We ran rev-vdW-DF2 on TiTaSeTe3 in #156 (lattice parameters set to WTaSeTe3 values) and found that its computed band gap is 0.00 eV.